When tetragonal LaPdSi (110) (I41md) (12.0 Å thin film) is calculated with r2SCAN+D3(BJ)-ATM, the γ_surf is 1.32 J/m2.
We ran vdW-DF-cx on the (010) surface of SrZrSe3 (Pnma) (7.9 Å film) (remark: doubtful: it includes the strain energy of another functional's geometry) and found that its γ_surf is 0.75 J/m2.
We ran r2SCAN+SOC on monoclinic La8Al2Ge (001) (C2/m) (6.7 Å thin film) (remark: doubtful: it includes the strain energy of another functional's geometry) and found that its γ_surf is 0.86 J/m2.
We ran SevenNet-0 (machine-learned potential) on orthorhombic HfCoSi (001) (Pnma) (14.0 Å thin film) and found that its γ_surf is 2.28 J/m2.
We ran r2SCAN+SOC on tetragonal ScAgTe2 (100) (P-421m) (13.4 Å thin film) (remark: doubtful: it includes the strain energy of another functional's geometry) and found that its γ_surf is 0.41 J/m2.
We ran MS1 on the (110) surface of MgHfNi2Bi2 (I-42d) (6.5 Å film) (remark: doubtful: it includes the strain energy of another functional's geometry) and found that its γ_surf is 1.28 J/m2.
When cubic CaAg2In (110) (Fm-3m) (7.3 Å thin film) is calculated with HSE06 (remark: doubtful: it includes the strain energy of another functional's geometry), the γ_surf is 0.68 J/m2.
We ran LDA on the (10-10) surface of YAu4Zn3 (R-3m) (3.8 Å film) (remark: doubtful: it includes the strain energy of another functional's geometry) and found that its γ_surf is 1.49 J/m2.